We ran r2SCAN on an O atom (bonded to 4 In; 3.30 Å from the defect) at an O vacancy holding two H (charge +2; as one H on metal and a hydroxyl; the missing O was bonded to 4 In; nearest metals In at 2.1 Å, In at 2.3 Å, In at 2.5 Å, In at 2.6 Å and Ga at 3.3 Å) in a-InGaZnO (In:Ga:Zn = 4:1:1) (remark: such values missed their lab check; a learned potential made the glass) and found that its ¹⁷O quadrupole coupling C_Q (eQV_zz/h) is 3.00 MHz and its η (EFG) is 0.58.
We ran r2SCAN+rVV10//rev-vdW-DF2 on the reaction CH3OH* → CH3O* + H* on Mo(110) precovered with 8.0 O per nm² (1.12 nm² cell) (remark: not checked against measurements) and found that its ΔE of reaction with adsorbates at infinite separation is -1.34 eV.
We ran HSE06 on Mg on Ga's site with added H near the interface of Si3N4 on the polar faces of GaN (3.2 Å inside GaN from interface 1, Si₃N₄/GaN on the (0001) Ga face) (remark: one site in one model; its depth differs with its charge; not checked against measurements) and found that its passivation reaction energy E_r (products minus reactants) using H₂ molecules as the reference, with the Fermi level halfway between the GaN band edges is -1.42 eV.
When ZrAl3 (I4/mmm) (D023 structure, in shear on (001) along [010], other stresses relaxed) is calculated with r2SCAN, the strain perpendicular to the slip plane at a shear strain of 21% is 2.4 %, the strain perpendicular to the slip plane at a shear strain of 23.4% is 3.1 %, the strain perpendicular to the slip plane at a shear strain of 24.5% is 3.5 % and the strain perpendicular to the slip plane at a shear strain of 24.9% is 3.7 %.
When an added Mg atom (bonded to 3 O at 1.84 to 1.99 Å; 3.2 Å into the amorphous SiO2 from the electrode's outer plane) at Mg on Si's site (3.2 Å into the amorphous SiO2 from the electrode's outer plane) in a stack of Mo(110)/a-SiO₂/Mo(110) (+1.8 O/nm²) is calculated with PBEsol ΔSCF on r2SCAN geometries (remark: atoms' shifts narrowly missed their lab check; one small model of the interface; the stack has a lower, rebuilt form; includes a wider rearrangement of the stack; the oxide's binding energies are probably too high), the Mg 2p XPS peak position in binding energy (E_F = 0, calibrated to one measured peak) is 50.53 eV.
We ran harmonic transition-state theory on rev-vdW-DF2 on the step Si₃H₈* + Cl* → SiH₃SiH₂SiH₂* + HCl* on Si-terminated NbSi₂(10-12) at a pre-existing Cl coverage of 9.1 per nm² (lateral cell area: 1.53 nm²) (remark: this method missed its lab check on clean surfaces' barriers; the surface itself rearranges; an adsorbed state may be short-lived; it may split as it lands; the layer rearranges into a higher form than its reference, and a lower one may exist; the layer has a lower arrangement that the search missed; the barrier may be too high, as the path starts above the reactants' lowest state; the search may have missed a lower arrangement of the layer; may include a further rebuilding of the surface) and found that its log₁₀(k_1/s⁻¹), forward step, per site with θ = 1 for each adsorbed reactant, T = 200 °C is -12.8, its log₁₀(k_1/s⁻¹), forward step, per site with θ = 1 for each adsorbed reactant, T = 300 °C is -8.5 and its log₁₀(k_1/s⁻¹), forward step, per site with θ = 1 for each adsorbed reactant, T = 400 °C is -5.6.
When Pᵢ migration in IrO₂ (P4₂/mnm, #136) is calculated with PBEsol on rescaled r2SCAN geometries (remark: not checked against measurements; reaching this path from the most stable site may cost more), the E_m (3D diffusion, without ZPE) is 2.76 eV and the activation energy for three-dimensional migration including r2SCAN zero-point energy is 2.72 eV.
When the complex formed by Al incorporated on the Hf sublattice and interstitial H in ferroelectric orthorhombic HfO₂ (charge -1, spin 1/2, about C1 symmetry, nucleus: Hf with 7 O at 2.03 to 2.27 Å, 5.91 Å from the atom with the most spin) is calculated with HSE06 (remark: this charge is never the stable one; the electron may be partly the host's own), the spin density integrated over the atom's Voronoi cell is 0.004 electrons and the integrated d spin density inside the atomic PAW sphere is 0.003 electrons.
We ran r2SCAN+rVV10 on the removal of one surface atom as H2O(g) on initially bare rutile GeO2(110), after adsorbing 2.8 HCl per nm² (1.07 nm² cell) (remark: not checked against measurements; an upper bound; sensitive to the slab's thickness) and found that its ΔE_rem (minimum over sites found, any ligands supplied by the surface) is 3.52 eV.
We ran r2SCAN+rVV10 on the band of the bend of OH bonded to Si (mixed with the Si-O stretch of OH bonded to Si; motion of the slab's own bonds; the 3rd highest in wavenumber of 4 such; one mode per cell) at the reacting site after the step O-Ru(C5H5)* + HCOOH → O-Ru(O2CH)* + CpH (earlier: RuCp2 binds at O-H and loses Cp as CpH) on (101)-oriented alpha-cristobalite SiO₂ with 4.9 Q3 Si-OH surface sites per nm² (A_cell = 1.6 nm²) (remark: the product may have lower forms) and found that its assigned motion's contribution to the vibrational band is 43 %.
When the complex formed by Ge incorporated on the Zr sublattice and Sr incorporated on the Zr sublattice in monoclinic ZrO₂ (P2₁/c, #14) (q = -2) is calculated with r2SCAN (remark: such values missed their lab check, which had only other elements), the Zr 3d binding energy shift relative to defect-free bulk in the initial-state approximation (single atom 2.9 Å from the defect centre) is -0.61 eV and the Zr 3d binding energy shift relative to defect-free bulk in the initial-state approximation (single atom 3.0 Å from the defect centre) is -0.36 eV.
When oxygen vacancy (V_O) in the vicinity of the SiO₂/Si(001) interface (3.1 Å from interface 2 in a-SiO₂, coordinated by 2 Si) is calculated with HSE06 (remark: one site in one model; the carrier is trapped on other atoms nearby; its rebonding leaves an atom further out short of a bond; the defect moves or rebonds away from this site), the shortest Si-Si distance across the vacancy in charge state +1 is 3.39 Å and the maximum Hirshfeld spin moment on a single atom (Si), charge state +1 is 0.56 μB.
We ran RPBE//r2SCAN+rVV10 on W(110) + 0.5 ML O (2×1, 3-fold hollow) + 14.2 F(ads) per nm² (A = 1.13 nm² per surface cell) (remark: a rebuilt layer, which a real surface needn't reach; r2SCAN+rVV10 missed its lab check on level shifts) and found that its work function is 6.01 eV and its change in work function from the unmodified surface is 1.16 eV.
We ran r2SCAN on Mg on Si's site next to Si on C's site in 4H-SiC (P63mc) (on the quasi-cubic site of C and the quasi-cubic site of Si, net spin 0 μB at charge 0 and 1 μB at charge -1) (remark: such energies were too low in their lab check) and found that its vertical emission energy for radiative electron capture at charge state 0 is 1.15 eV, its vertical photoionization energy for electron emission from charge state -1 is 1.78 eV, its classical (Franck-Condon) emission energy for radiative hole capture at charge -1 is 0.83 eV and its vertical valence-band-to-defect transition energy, initial charge 0 is 1.46 eV.
When [MoO₂(C₆H₄O₂)(C₆H₅O₂)(H₂O)]⁻ in aqueous solution (distorted octahedral, singlet, ligand bound by 3 phenolic O, protonated at phenolic O; ligand, in any protonation state: catecholate) is calculated with B3LYP-D4/C-PCM with no outer waters, the harmonic frequency of the highest-energy normal mode is 3834 cm-1.
When Ca incorporated on the Sn sublattice in cassiterite (SnO₂) (ground-state configuration in each charge state) is calculated with r2SCAN (remark: not checked against measurements), the P_min (q = -2, E_F at VBM), lowest principal value of the elastic dipole tensor P_ij (P > 0 for expansion) is 11.0 eV, the middle principal elastic dipole moment at charge -2, Fermi level at VBM (sign convention: positive expands the crystal) is 17.4 eV and the most positive principal value of the elastic dipole tensor for charge state -2, Fermi level pinned at the VBM (positive for an expansive defect) is 19.4 eV.
When a Zn atom (bonded to 4 O; 3.96 Å from the defect) at interstitial H (charge -1; as H on metal; nearest metals Zn at 1.6 Å, Zn at 1.7 Å, Zn at 2.5 Å, Zn at 3.0 Å and Ga at 3.0 Å) in a-Ga-Zn-O (cation ratio Ga:Zn = 1:5) is calculated with r2SCAN (remark: not checked against measurements; a learned potential made the glass; usually not the lowest form at this charge; includes a lasting rearrangement of the glass; without the cell's charged background, about 0.2 eV higher per unit of positive charge; with the core hole its sign may differ), the initial-state Zn 1s core-level shift (CLS) from the mean Zn binding energy in the defect-free film is 0.23 eV and the defect-induced initial-state shift in the Zn 1s binding energy of the same atom is -0.03 eV.
We ran r2SCAN+rVV10 on a surface Al atom (bonded to 4 O; 2.4 Å below the adsorbate-free surface's top heavy atom) beside reacted InMe3 (split into C2H6In (on O) and CH3 (on Al)) on bare a-Al₂O₃ (surface concentration Γ = 0.90 nm⁻²) (remark: one small patch, and a learned potential made the glass; other products may be lower) and found that its distance from Al to its nearest bonded O neighbour is 1.74 Å and its maximum Al–O bond length is 1.79 Å.
When InSb:Hg (F-43m, N_Hg = 4.5×10²⁰ cm⁻³, 3.12% of In sites) (periodic impurity array (q = 0), undoped r2SCAN+rVV10 latt. params., w/o SOC) is calculated with HSE06 on r2SCAN geometries (remark: not checked against measurements), the number of delocalised holes introduced per dopant is 1 and the calculated bandgap of the undoped material is 0.317 eV.
We ran CCSD(T)//ωB97X-D3(BJ) on the gas-phase ion-pair formation e⁻ + triaz → (CH3)2CHNNN⁻ + iPr⁺ + e⁻ (parent molecule: the neutral radical of the 1,3-diisopropyltriazenido ligand) (remark: not checked against measurements) and found that its thermochemical onset at 0 K is 8.01 eV.
We ran HISS on a Ga vacancy near the interface of Al₂O₃ on In₀.₅Ga₀.₅As(001) with As surface termination (8.4 Å into In₀.₅Ga₀.₅As from interface 2, lower As-terminated (001) In₀.₅Ga₀.₅As against Al₂O₃, site bonded to 4 As) (remark: one site in one model; the defect moves or rebonds away from this site; the same calculation in HSE06 missed its lab check) and found that its effective correlation energy U_eff at charge state -1 is -0.29 eV.
We ran rev-vdW-DF2//r2SCAN+rVV10 on the reaction I* + H* → HI(g) (recombinative desorption) at neighbouring atoms of two dimers in one row (Ge-I and Ge-H) on clean Ge(001)-(2×1) apart from the reaction site (lateral cell area of 2.56 nm²) (remark: r2SCAN+rVV10 missed its lab check on barriers; no saddle was found) and found that its activation energy barrier (E_a) is 1.76 eV.
When SiH₂F₂(a) → SiHF₂(a) + H(a) on the Si-terminated (110) face of Mo₅Si₃ is calculated with harmonic transition-state theory on rev-vdW-DF2 (remark: this method missed its lab check on barriers; the barrier may be too low, as DFT didn't follow the whole path; it probably has a faster way to split), the log10 of the forward rate coefficient in s⁻¹ at 200 °C is 12.4, the log10 of the forward rate coefficient in s⁻¹ at 300 °C is 12.4, the log10 of the forward rate coefficient in s⁻¹ at 400 °C is 12.4, the 300 °C reverse rate constant per site at unit coverages, log10(k/s⁻¹) is 6.4 and the log10 of the reactive sticking coefficient at 300 °C is 0.0.
We ran r2SCAN+rVV10 with HSE06 band edges on Au on Zn's site in MgZnSe2 (P-4m2) (an ordered alloy) (remark: this method missed its lab check on levels) and found that its 0–0 transition energy for electron capture starting from charge state 0 is 1.82 eV, its E_rel (e⁻ capture at q = 0) is 0.28 eV, its average vibrational quantum for electron capture by a centre of charge 0 is 26 meV, its lower bound on the HR factor for electron capture at charge 0 is 10.7, its classical ΔE_b for nonradiative electron capture at charge 0 is 2.07 eV and its emission linewidth at room temperature for electron capture by the 0 charge state is 0.30 eV.